First-principles data

Task: estimate the r²SCAN result for B2 cobalt monoaluminide.
Answer: E_f -0.54 eV/atom
In the lab, CoAl (Pm-3m) shows a formation enthalpy of -26.4 kcal/mol (298 K).

Task: estimate the r2SCAN+rVV10 result for ordered Cs0.5K0.5P (space group P2_12_12_1, no. 19).
Answer: E_f -0.56 eV/atom

Q: What does r2SCAN+rVV10 give for AgAsSe (space group Pnma, no. 62)?
A: The E_f is -0.06 eV/atom.

Q: What does r²SCAN give for Au2F3Ta (space group C2/m, no. 12)?
A: The E_f is -1.96 eV/atom.

Q: What does r2SCAN+rVV10 give for ZrAsTe (space group Immm)?
A: The E_f is -1.04 eV/atom.

Task: estimate the r²SCAN result for Ta4CoN2 (space group Cmcm).
Answer: E_f -0.81 eV/atom

Q: What does r2SCAN+rVV10 give for CuI6ORu2 (space group P2/m, no. 10)?
A: The E_f is -0.23 eV/atom.

Q: What does r²SCAN give for CCa2Cl2N2 (space group C2/m, no. 12)?
A: The E_f is -1.78 eV/atom.